{"compound": "low-density amorphous InGaZnO₄ (5.24 g/cm³)", "system": "Ga atom (bonded to 4 O; 2.53 Å from the defect) at an O vacancy (charge +2; the missing O was bonded to 2 Ga and 2 Zn; nearest metals Zn at 1.8 Å, Zn at 2.5 Å, Ga at 2.5 Å, Ga at 2.6 Å and Zn at 3.5 Å)", "method": "r²SCAN", "remark": "such values missed their lab check; a learned potential made the glass; includes a lasting rearrangement of the glass", "quadrupole coupling C_Q of ⁷¹Ga [MHz]": -22.9, "field-gradient asymmetry η": 0.49}
{"compound": "amorphous InGaZnO_x (In/Ga/Zn molar ratio 3/2/1)", "system": "Ga atom (bonded to 4 O; 2.65 Å from the defect) at interstitial H (charge +1; as a hydroxyl; nearest metals In at 2.4 Å, In at 2.6 Å, Ga at 2.6 Å, Ga at 2.6 Å and Zn at 2.7 Å)", "method": "LAK on r2SCAN geometries", "remark": "such values missed their lab check; a learned potential made the glass; the sign means little, as η is near 1", "quadrupole coupling C_Q of ⁷¹Ga [MHz]": -13.0}
{"compound": "amorphous In-Ga-Zn oxide (In:Ga:Zn = 1:3:2)", "system": "Ga atom (bonded to 4 O; 3.72 Å from the defect) at interstitial H (charge -1; as H on metal; nearest metals Zn at 1.7 Å, Zn at 1.7 Å, Ga at 2.8 Å, Ga at 3.0 Å and Ga at 3.4 Å)", "method": "LAK on r2SCAN geometries", "remark": "such values missed their lab check; a learned potential made the glass; usually not the lowest form at this charge", "quadrupole coupling C_Q of ⁷¹Ga [MHz]": -6.8}
{"compound": "amorphous InGaZnO_x (In/Ga/Zn molar ratio 3/1/2)", "system": "Ga atom (bonded to 4 O; 3.16 Å from the defect) at interstitial H (charge +1; as a hydroxyl; nearest metals Zn at 2.4 Å, In at 2.5 Å, In at 2.7 Å, Ga at 3.0 Å and In at 3.0 Å)", "method": "HSE06 on r2SCAN geometries", "remark": "such values missed their lab check; a learned potential made the glass", "quadrupole coupling C_Q of ⁷¹Ga [MHz]": -16.8}
{"compound": "amorphous Ga2O3", "system": "Ga atom (bonded to 4 O at 1.80 to 1.85 Å) (the lower in coupling of 2 such), defect-free, quenched sample 4", "method": "r²SCAN", "remark": "such values missed their lab check; a learned potential made the glass", "quadrupole coupling C_Q of ⁷¹Ga [MHz]": -6.7, "field-gradient asymmetry η": 0.56}
{"compound": "amorphous InGaZnO_x (In/Ga/Zn molar ratio 10/1/1)", "system": "Ga atom (bonded to 4 O; 3.58 Å from the defect) at an O vacancy holding one H (charge +1; as H on metal; the missing O was bonded to 3 In; nearest metals In at 1.8 Å, In at 2.2 Å, In at 2.3 Å, In at 3.2 Å and In at 3.6 Å)", "method": "HSE06 on r2SCAN geometries", "remark": "such values missed their lab check; a learned potential made the glass; the sign means little, as η is near 1", "quadrupole coupling C_Q of ⁷¹Ga [MHz]": 13.4}
{"compound": "amorphous In-Ga oxide (In:Ga = 1:1)", "system": "Ga atom (bonded to 4 O; 3.58 Å from the defect) at an O vacancy (charge 0; the missing O was bonded to 1 In and 2 Ga; nearest metals Ga at 1.5 Å, Ga at 1.6 Å, In at 2.3 Å, In at 3.5 Å and Ga at 3.6 Å)", "method": "HSE06 on r2SCAN geometries", "remark": "such values missed their lab check; a learned potential made the glass; includes a lasting rearrangement of the glass; the sign means little, as η is near 1", "quadrupole coupling C_Q of ⁷¹Ga [MHz]": 15.3}
{"compound": "amorphous InGaZnO_x (In/Ga/Zn molar ratio 1/3/6)", "system": "Ga atom (bonded to 4 O; 2.88 Å from the defect) at interstitial H (charge +1; as a hydroxyl; nearest metals Zn at 2.4 Å, Zn at 2.5 Å, Zn at 2.7 Å, Ga at 2.9 Å and In at 2.9 Å)", "method": "r²SCAN", "remark": "such values missed their lab check; a learned potential made the glass; the sign means little, as η is near 1", "quadrupole coupling C_Q of ⁷¹Ga [MHz]": -16.7, "field-gradient asymmetry η": 0.93}